Simulation summary

DFT (PBEsol) gives a (001) slab of TaNO in C2/m, no. 12 (d_slab = 6.4 Å) a surface energy of 1.3 J m-2.
DFT (PBEsol) predicts that a (11-20) slab of CdHgSTe in R3m, no. 160 (d_slab = 6.7 Å) (remark: doubtful: it includes the strain energy of another functional's geometry) has a surface energy of 0.3 J m-2.
r2SCAN meta-GGA gives a (100) slab of TaTiSi4 in C2/m, no. 12 (d_slab = 6.8 Å) a surface energy of 1.6 J m-2.
DFT (PBEsol) gives the (110) surface of Fe3Ni2 in C2/m (11.2 Å film) a surface energy of 2.6 J m-2.
PET-OMAD-S (machine-learned potential) gives a (10-10) slab of TiHf2N3 in P-3m1, no. 164 (d_slab = 5.5 Å) a surface energy of 2.9 J m-2.
PET-MAD-S 1.6 (machine-learned potential) gives a (11-20) slab of CdPbTe2 in R-3m, no. 166 (d_slab = 6.7 Å) a surface energy of 0.4 J m-2.
revPBE+D3(BJ) gives a (11-20) slab of ZnCdSe2 in R3m, no. 160 (d_slab = 4.2 Å) (remark: doubtful: it includes the strain energy of another functional's geometry) a surface energy of 0.5 J m-2.
DFT (PBEsol) predicts that a (111) slab of antifluorite lithium selenide (d_slab = 3.4 Å) has a surface energy of 0.4 J m-2.
DFT (PBE) predicts that a (010) slab of Sn2CuPt in Pnnm, no. 58 (d_slab = 10.5 Å) (remark: doubtful: it includes the strain energy of another functional's geometry) has a surface energy of 0.9 J m-2.
r2SCAN meta-GGA predicts that the (11-20) surface of TiNbAlC in P-6m2 (7.7 Å film) (remark: doubtful: it includes the strain energy of another functional's geometry) has a surface energy of 2.7 J m-2.
DFT-LDA gives a (10-10) slab of niccolite (nickel arsenide) (d_slab = 6.3 Å) (remark: doubtful: it includes the strain energy of another functional's geometry) a surface energy of 1.2 J m-2.
DFT (PBE) gives the (11-20) surface of La3YO6 in P3m1 (7.7 Å film) (remark: doubtful: it includes the strain energy of another functional's geometry) a surface energy of 1.0 J m-2.
DFT-LDA predicts that a (001) slab of baddeleyite-type titanium dioxide (d_slab = 5.0 Å) (remark: doubtful: it includes the strain energy of another functional's geometry) has a surface energy of 1.1 J m-2. Experimentally, TiO2 (rutile, P42/mnm) has a mean surface energy of 2.2 J/m² (calorimetry).
PBE+D3 predicts that a (11-20) slab of magnesium germanium nitride in P3m1, no. 156 (d_slab = 9.6 Å) (remark: doubtful: it includes the strain energy of another functional's geometry) has a surface energy of 1.4 J m-2.
DFT-LDA predicts that a (001) slab of α-cristobalite silica (d_slab = 8.8 Å) (remark: doubtful: it includes the strain energy of another functional's geometry) has a surface energy of 2.2 J m-2. As measured, SiO2 (amorphous) has a mean surface energy of 0.26 J/m² (siloxane (Si-O-Si) surface).
DFT (PBEsol) gives a (001) slab of B20 nickel monosilicide in P213, no. 198 (d_slab = 8.9 Å) a surface energy of 1.1 J m-2.
DFT (PBE) gives a (11-20) slab of WC-type molybdenum mononitride in P-6m2, no. 187 (d_slab = 7.2 Å) a surface energy of 1.9 J m-2.
DFT (PBEsol) predicts that a (100) slab of ZrHfC2 in P4/nmm, no. 129 (d_slab = 4.9 Å) has a surface energy of 3.8 J m-2.
DFT (PBE) gives a (11-20) slab of Cd2MgTe3 in P3m1, no. 156 (d_slab = 4.6 Å) a surface energy of 0.2 J m-2.
PET-OMat-S (machine-learned potential) gives the (10-10) surface of VTaC2 in R-3m (5.3 Å film) a surface energy of 3.0 J m-2.
r2SCAN meta-GGA gives a (010) slab of tantalum pentoxide in Pmmn, no. 59 (d_slab = 19.7 Å) (remark: doubtful: it includes the strain energy of another functional's geometry) a surface energy of 0.9 J m-2.
DFT (PBE) predicts that a (110) slab of B2 MoW (d_slab = 13.5 Å) has a surface energy of 3.0 J m-2.
SCAN predicts that the (010) surface of Cu2SnS3 in Cc (17.1 Å film) (remark: doubtful: it includes the strain energy of another functional's geometry) has a surface energy of 0.5 J m-2.
MACE-MPA-0 (machine-learned potential) gives the (11-20) surface of Cr2SbTe in P-6m2 (4.0 Å film) a surface energy of 0.5 J m-2.